Calculated properties

Q: What does PBEsol give for Ta5Nb3 [Im-3m] (remark: without LO-TO splitting)?
A: The highest Γ-point phonon frequency is 196 cm^-1.